First-principles data

We ran WC on Mg3Y2Sc intermetallic [P4/mmm] and found that its energy of formation is -0.07 eV/atom.
We ran SCAN on Fe4Al3GaGe4 [I4mm] (remark: doubtful: it includes the strain energy of another functional's geometry) and found that its energy of formation is -0.18 eV/atom.
We ran WC on sodium scandium chloride (Na2ScCl5) [P4/mmm] and found that its energy of formation is -1.98 eV/atom.
We ran DFT-LDA on O5Sc2SeSr3 [P4/mmm] (remark: doubtful: it includes the strain energy of another functional's geometry) and found that its energy of formation is -3.32 eV/atom.
We ran vdW-DF2 on NbPt4 intermetallic [I4/m] and found that its energy of formation is -0.49 eV/atom.
We ran r²SCAN+SOC on Zr3Pt2PdZn3 intermetallic [P-62m] and found that its energy of formation is -0.83 eV/atom.
We ran RPA@r²SCAN on titanium aluminum selenide (TiAlSe) [P4/nmm] (remark: doubtful: it includes the strain energy of another functional's geometry) and found that its energy of formation is -0.71 eV/atom.
We ran RPA@r²SCAN on NbNi2 intermetallic [Immm] and found that its energy of formation is -0.23 eV/atom.
When AuCuGaInSe4 [I-4] is calculated with r²SCAN, the energy of formation is -0.47 eV/atom.
When lithium iridium telluride (LiIrTe2) [P-3m1] is calculated with r²SCAN+D3(BJ)-ATM, the energy of formation is -0.61 eV/atom.
We ran DFT-LDA on SrV2O6 (strontium metavanadate) [C2/m] (remark: doubtful: it includes the strain energy of another functional's geometry) and found that its energy of formation is -2.87 eV/atom.
When TaAl2 intermetallic [Cmcm] is calculated with r²SCAN, the energy of formation is -0.29 eV/atom.
We ran r²SCAN on MgZn3Se4 [R3m] and found that its energy of formation is -0.99 eV/atom.
When Cd2STe2Zn [Imm2] is calculated with r²SCAN, the energy of formation is -0.62 eV/atom.
When ordered Cd0.6Mg0.4S [I-4m2] is calculated with r²SCAN, the energy of formation is -1.16 eV/atom.
When Mg3Pt2ZnGa3 intermetallic [P-62m] is calculated with PET-MAD-S 1.6 (machine-learned potential), the energy of formation is -0.56 eV/atom.
We ran PET-MAD-S 1.6 (machine-learned potential) on TiMo5RuAg intermetallic [Pmm2] and found that its energy of formation is 0.16 eV/atom.
We ran TM on Ta3Al2Si4 [C2] (remark: doubtful: it includes the strain energy of another functional's geometry) and found that its energy of formation is -0.53 eV/atom.
When sodium barium phosphide (Na4BaP2) [R-3m] is calculated with r²SCAN, the energy of formation is -0.67 eV/atom.
When WCu3 intermetallic [Pmm2] is calculated with MACE-MPA-0 (machine-learned potential), the energy of formation is 0.33 eV/atom.
We ran r²SCAN on MgHgZnSSe2 [Cc] and found that its energy of formation is -0.87 eV/atom.
We ran SCAN on TiCu2Ir [Fm-3m] and found that its energy of formation is -0.21 eV/atom.
We ran HSE on Bi2In5PSb2 [R3m] (remark: doubtful: it includes the strain energy of another functional's geometry) and found that its energy of formation is -0.13 eV/atom.
We ran N12 on LaYCuZn intermetallic [P4mm] and found that its energy of formation is -0.20 eV/atom.